Simulation summary

TiIrRhPt in #47, -3% [100] uniaxial strain
functional: SCAN
calculated energy band gap: 0.0 eV

Tl3VSe4 in I-43m
functional: TASK
calculated energy band gap: 2.1 eV